First-principles data

## gamma-silicon nitride (space group Fd$\bar{3}$m)
PBE results
energy relative to the P63/m structure: 144.3 meV/atom

## β-germanium nitride, P63 before optimization
PBEsol results
energy relative to the P63/m structure: 0.00 meV/atom